First-principles data

Task: estimate the HSE06 ΔSCF on r2SCAN+rVV10 geometries result for an In atom (bonded to 3 C, and to O of the surface) of intact adsorbed (3-dimethylaminopropyl)dimethylindium on amorphous InGaZnO4 with 6.9 OH per nm² (coverage 0.86 per nm²) (remark: its lab check passed, but had no case like this; one small patch, and a learned potential made the glass; the surface is metastable, as it has a lower form; partly dissociated, with a bond stretched by over 18%; a bond of the surface opens).
Answer: indium 3d5/2 core-electron binding energy shift (ΔCEBE) from the same level in the substrate -0.48 eV

Q: What does HSE06 ΔSCF on r2SCAN+rVV10 geometries give for a surface In atom (bonded to 3 P, and to O of the adsorbate; 0.4 Å below the adsorbate-free surface's top heavy atom) beside intact adsorbed hexafluoroacetylacetone (enol) on bare InP (110) substrate (adsorbed at an areal density of 0.68/nm²) (remark: its lab check passed, but had no case like this)?
A: The indium 3d5/2 core-electron binding energy shift (ΔCEBE) from the same level in the substrate is -0.21 eV.